First-principles data

Q: What does BLYP give for Mo2Re2S5Se3 in Pm (remark: doubtful: it includes the strain energy of another functional's geometry)?
A: The mixing energy relative to Mo4S5Se3 and Re4S5Se3 in the Pm structure is 46.69 meV per atom.